DFT results

* Ca3Ag3TlP2 (P-62m): DFT-PBEsol constant-volume pressure rise per kelvin at 300 K from DFT-PBEsol 3.75 MPa/K
* D022 Al3Ti: DFT-PBEsol constant-volume pressure rise per kelvin at 300 K from DFT-PBEsol 3.58 MPa/K
* Tl2TmNa (Fm-3m): DFT-PBEsol constant-volume pressure rise per kelvin at 300 K from DFT-PBEsol 2.54 MPa/K, adiabatic dT/dP at T = 300 K (DFT-PBEsol) 10.6 K/GPa
* zircon-type NbBO4: DFT-PBEsol constant-volume pressure rise per kelvin at 300 K from DFT-PBEsol 2.53 MPa/K
* rock-salt NbC: DFT-PBEsol constant-volume pressure rise per kelvin at 300 K from DFT-PBEsol 5.37 MPa/K
* Zr6CoSn2 (P-62m): DFT-PBEsol constant-volume pressure rise per kelvin at 300 K from DFT-PBEsol 3.00 MPa/K
* L12 Sn3La: DFT-PBEsol constant-volume pressure rise per kelvin at 300 K from DFT-PBEsol 3.24 MPa/K, absolute value of the temperature derivative of pressure at constant volume and 300 K, calculated with PBEsol 3.24 MPa/K
* AlGaMg2Li4 (P-4m2): DFT-PBEsol constant-volume pressure rise per kelvin at 300 K from DFT-PBEsol 2.77 MPa/K
* SmB2C2 (P4/mbm): DFT-PBEsol constant-volume pressure rise per kelvin at 300 K from DFT-PBEsol 2.77 MPa/K
* LiTi3N4 (Cmmm): DFT-PBEsol constant-volume pressure rise per kelvin at 300 K from DFT-PBEsol 6.66 MPa/K
* PaCsO3 (Pm-3m): DFT-PBEsol constant-volume pressure rise per kelvin at 300 K from DFT-PBEsol 2.95 MPa/K, absolute value of the temperature derivative of pressure at constant volume and 300 K, calculated with PBEsol 2.95 MPa/K
* MgCa3 (Pm-3m): DFT-PBEsol constant-volume pressure rise per kelvin at 300 K from DFT-PBEsol 1.45 MPa/K, absolute value of the temperature derivative of pressure at constant volume and 300 K, calculated with PBEsol 1.45 MPa/K